compound, system, theory, remark, EA [eV]
Bi2 Br3 I3, "nanosheet, +2.4% in-plane uniaxial strain perpendicular to the shortest lattice vector", HSE06@PBE, doubtful, 3.91